First-principles data

PBEsol run on ordered ZrTe₀.₅Se₀.₅ (P2₁/m, monoclinic) finished: DOS within ~0.4 eV of EF = 0.472 states/eV per atom, relative energy vs. Pmc21 ordering = -45.96 meV per atom